Computed values

Si0.5Ge0.5(100)(2×1) with one H at each end of every dimer, after taking up 4.9 × 10¹⁴ HF/cm², recoil ejection of SiF3 from the surface, kick along the outward normal to the group SiF3 as a whole, which has 1 Si-Ge bond to the surface and whose Si lies 1.44 Å below the highest atom, 1.22 nm² cell at 0 K, one trajectory after a recoil of 4.797 eV | r²SCAN molecular dynamics (remark: may be off, as the trajectory didn't conserve energy well) | potential energy change at 16.3 fs 0.21 eV | potential energy change at 31.3 fs 0.62 eV | potential energy change at 49.3 fs 1.05 eV | potential energy change at 68.8 fs 1.35 eV | potential energy change at 92.8 fs 1.58 eV | potential energy change at 124.3 fs 2.07 eV
a-HfO2 with 6.7 OH per nm², modified by swapping OH for Cl at 3.3 per nm², recoil ejection of HfCl from the surface, kick along the outward normal to the group HfCl as a whole with ligands that it shared with its neighbours, which has 5 Hf-O, 1 Hf-Cl and 1 Cl-Hf bonds to the surface and whose Hf lies 3.39 Å below the highest atom, 1.19 nm² cell at 0 K, one trajectory after a recoil of 14.33 eV | r²SCAN molecular dynamics (remark: may be off, as the trajectory didn't conserve energy well; a learned potential made the glass) | potential energy change at 14.8 fs 2.01 eV | potential energy change at 31.3 fs 4.79 eV | potential energy change at 52.3 fs 7.30 eV | potential energy change at 77.8 fs 8.73 eV | potential energy change at 107.8 fs 9.36 eV | potential energy change at 140.8 fs 8.25 eV
a-SiO2 with 1.4 free OH/nm², one impact of a neutral 5 eV Cl atom, incident along the normal, on a line that passes 0.34 Å from O 0.6 Å below the top and 1.46 Å from Si 1.2 Å below the top, slab at 0 K, depths below the host's highest atom, negative above it | r²SCAN molecular dynamics (remark: the total energy wasn't well conserved; one trajectory, not a mean; a learned potential made the glass) | potential energy change at 1.3 fs -0.07 eV | potential energy change at 13.3 fs -0.16 eV | potential energy change at 25.3 fs 0.23 eV | potential energy change at 35.8 fs 1.67 eV | potential energy change at 41.8 fs 1.56 eV | potential energy change at 71.8 fs 2.36 eV
GaN(0001), with three Cl for every four top Ga atoms, one impact of a neutral 5 eV H atom, incident along the normal, aimed at a point 0.1 Å from the highest Ga atom, on a line that passes 1.78 Å from Cl 1.8 Å above the top and 1.85 Å from Cl 1.8 Å above the top, slab at 0 K, depths below the host's highest atom, negative above it | r²SCAN molecular dynamics (remark: one trajectory, not a mean) | potential energy change at 11.8 fs 4.40 eV | potential energy change at 14.4 fs -0.05 eV | potential energy change at 18.7 fs 0.15 eV | potential energy change at 20.9 fs 0.08 eV | potential energy change at 23 fs 0.03 eV | potential energy change at 27.2 fs 0.05 eV